DFT results

## CaBaF2 (R-3m), (10-10) surface plane, 6.3 Å film
r2SCAN+SOC results
computed energy band gap: 0.00 eV

## Mo3NbTi2 (Amm2), (010) surface plane, 8.7 Å film
DFT-HSE06 results
computed energy band gap: 0.00 eV